Simulation summary

1. intermetallic W2Mo (space group I4/mmm): PBEsol mean density of states in a window of roughly ±0.2 eV centred on E_F 0.521 states/eV per atom, mean Fermi velocity ⟨v_F⟩ 7.200 10⁵ m/s
2. YIrC2 (yttrium iridium carbide) (space group Amm2), (010) face, 11.6 Å thick: PBE mean density of states in a window of roughly ±0.2 eV centred on E_F 0.182 states/eV per atom
3. ordered PdGe0.5Si0.5 (space group P21): RPBE mean density of states in a window of roughly ±0.2 eV centred on E_F 0.303 states/eV per atom
4. fcc Ti, (001) face, 6.2 Å thick: LDA mean density of states in a window of roughly ±0.2 eV centred on E_F 2.188 states/eV per atom
5. B2 CoFe (space group Pm-3m): r2SCAN mean density of states in a window of roughly ±0.2 eV centred on E_F 0.340 states/eV per atom, mean Fermi velocity ⟨v_F⟩ 6.079 10⁵ m/s, degree of spin polarisation around E_F -17.37 %, highest spin magnetic moment among all atomic sites 3.104 μB; vs lab value: ordered moment 2.8 μB (for Fe, ordered alloy, approximate, neutron diffraction and magnetization)
6. intermetallic AgPb (space group Pm-3m), (110) face, 7.8 Å thick: PBEsol mean density of states in a window of roughly ±0.2 eV centred on E_F 0.504 states/eV per atom
7. intermetallic NiCdSn2, (10-10)-oriented film, around 7 Å in thickness, indices relative to the ordered structure's axes, outermost Sn exchanged for Pb: LDA mean density of states in a window of roughly ±0.2 eV centred on E_F 0.681 states/eV per atom
8. intermetallic PbBi, (010)-oriented film, around 13 Å in thickness, indices relative to the ordered structure's axes, outermost Pb exchanged for Sn: PBE+D3(BJ) mean density of states in a window of roughly ±0.2 eV centred on E_F 0.521 states/eV per atom
9. ZnO (zinc oxide), (100)-oriented film, thickness ~11 Å, Cu replacing the outermost Zn atoms: r2SCAN (remark: doubtful: a missing or small moment may come from starting with too little spin, or none) mean density of states in a window of roughly ±0.2 eV centred on E_F 0.275 states/eV per atom
10. alpha-WSi2, (001) face, 7.9 Å thick: PW91 mean density of states in a window of roughly ±0.2 eV centred on E_F 0.614 states/eV per atom
11. body-centered cubic Au, (110) face, 9.2 Å thick: PBE mean density of states in a window of roughly ±0.2 eV centred on E_F 0.308 states/eV per atom
12. AgPAsI (space group Pmm2), (110) face, 8.2 Å thick: LDA (remark: doubtful) mean density of states in a window of roughly ±0.2 eV centred on E_F 0.168 states/eV per atom
13. B1 YSb, (001) face, 9.2 Å thick: PBE mean density of states in a window of roughly ±0.2 eV centred on E_F 0.132 states/eV per atom
14. B20 MnGe, (001) face, 7.1 Å thick: LDA mean density of states in a window of roughly ±0.2 eV centred on E_F 0.860 states/eV per atom, degree of spin polarisation around E_F -0.19 %, highest spin magnetic moment among all atomic sites 2.851 μB
15. C49 TiSi2 (space group Cmcm): r2SCAN mean density of states in a window of roughly ±0.2 eV centred on E_F 0.244 states/eV per atom
16. ReFe3 (space group P63/mmc), (0001) surface, 6.0 Å film: PBE (remark: doubtful) mean density of states in a window of roughly ±0.2 eV centred on E_F 1.345 states/eV per atom
17. ZrTaC2 (zirconium tantalum carbide) (space group R-3m), (11-20) face, 9.6 Å thick: PBE mean density of states in a window of roughly ±0.2 eV centred on E_F 0.380 states/eV per atom
18. TiTaSi4 (space group Amm2), (010) surface, 5.3 Å film: PBEsol mean density of states in a window of roughly ±0.2 eV centred on E_F 0.639 states/eV per atom
19. intermetallic NiAl2, (001)-oriented film, film thickness ca. 12 Å, Miller indices {001} in the underlying tetragonal lattice, Ge substitution at the outermost Al positions: PBE (remark: doubtful) mean density of states in a window of roughly ±0.2 eV centred on E_F 0.397 states/eV per atom
20. NaFeAs (sodium iron arsenide) (space group P4/nmm), (100) face, 7.9 Å thick: r2SCAN (remark: doubtful) mean density of states in a window of roughly ±0.2 eV centred on E_F 1.193 states/eV per atom
21. TaNb2CN2 (space group Imm2): PBEsol mean density of states in a window of roughly ±0.2 eV centred on E_F 0.365 states/eV per atom
22. hcp Sc (space group P63/mmc), (10-10) surface, 11.4 Å film: PBE mean density of states in a window of roughly ±0.2 eV centred on E_F 1.877 states/eV per atom
23. intermetallic Cu4Al3 (space group C2/m): PW91 mean density of states in a window of roughly ±0.2 eV centred on E_F 0.253 states/eV per atom
24. D03 Fe3Si, (110) face, 7.8 Å thick: PBEsol (remark: doubtful) mean density of states in a window of roughly ±0.2 eV centred on E_F 0.894 states/eV per atom, degree of spin polarisation around E_F -26.94 %